NiCoSi2 (space group P2_1, monoclinic), (100)-oriented surface, 4.4 Å thick by DFT-LDA => work function 4.88 eV
Ru2Ni3Al3Si2 (space group Amm2) by r2SCAN meta-GGA => mean nearest-neighbour (NN) distance of silicon for a coordination number of 14 2.655 Å